| compound | symmetry | system | functional | remark | result |
|---|---|---|---|---|---|
| Zr4O4Te3S | Cm | - | rev-vdW-DF2 | - | formation energy -2.19 eV per atom |
| SnPd7P2Te2 | I4/mmm | - | r²SCAN | - | lattice constant a 3.945 Å; lattice constant c 28.60 Å |
| Ge4SSe3 | - | Te substituting for Se (site 1 of 2) in a sheet, 8.33% Te | PBEsol | - | ionization energy 4.32 eV |
| GaAgPtMg | F-43m | Li(Mg) defect, 1 in 8 | r²SCAN+SOC | - | density of states within about 0.4 eV of the Fermi level 0.303 states/eV per atom |
| IrAsTe | P21/c | (110) surface, 13.1 Å film | HISS+SOC | doubtful: it includes the strain energy of another functional's geometry | surface energy 1.75 J/m² |
| YLa5As6 | C2/m | - | PBEsol | without LO-TO splitting | highest zone-center phonon 174 cm⁻¹ |
| BaCu2O2 | I41/amd | Rh substituting for Cu, 1 in 12 | r²SCAN | - | substitution energy 1.53 eV |
| GaSc3Mg2O8 | Cm | V(Mg)^0 defect (site 2 of 2), 28-atom cell | HSE06 | - | computed widest gap near the Fermi level 2.988 eV; computed gap between filled and empty levels 1.349 eV; net spin moment of the cell 2 μB; largest spin moment on one atom 0.623 μB |
| Ba4BO7 | P1 | middle pair | LC-ωPBE | doubtful: it includes the strain energy of another functional's geometry | interaction energy of the pair (negative for attraction) -0.359 eV |
| SnZr6Mg | P-6m2 | V(Zr)^0 defect (site 2 of 2), 24-atom cell, from the pure elements | r²SCAN | - | formation energy 2.15 eV |
| AlRh3La2 | R-3m | V(La)^0 defect, 24-atom cell | OFR2 | - | density of states within about 0.4 eV of the Fermi level 0.478 states/eV per atom |
| In5ZnTe8 | C2 | Zn(i)^0 defect, 28-atom cell | HSE06 | doubtful: a reported test of magnetic order or of stability may not show what is said of it | density of states within about 0.4 eV of the Fermi level 0.056 states/eV per atom |